{"formula": "gaseous SbCl3(NHMe2)", "case": "name: trichloro(dimethylamine)antimony", "xc": "ωB97M-V//ωB97X-D3(BJ)", "Cl 3p character of the vertically ionized orbital [%]": 31, "N 2p character of the vertically ionized orbital [%]": 26, "Sb 5s character of the vertically ionized orbital [%]": 16, "Sb 5p character of the vertically ionized orbital [%]": 15, "H 1s character of the vertically ionized orbital [%]": 5, "RMS radius of the orbital vacated by vertical ionization [angstrom]": 2.4}